Calculated properties

* CoPdZn6 in No. 123, neutral Pd vacancy, calculated in a cell of 32 atoms: TASK DOS near EF (about ±0.4 eV) 0.456 states/eV per atom
* Fe2CuCo2Pt4 in No. 12: r2SCAN meta-GGA average distance between Fe and its 12 nearest neighbours 2.643 Å, average distance between Cu and its 12 nearest neighbours 2.697 Å